DFT results

- Ba3 Hf3 P1 Sb5 (Cm, no. 8): DFT (LDA) (remark: doubtful: it includes the strain energy of another functional's geometry) mixing energy relative to BaHfP2 and BaHfSb2 in the R-3m structure 14.29 meV/atom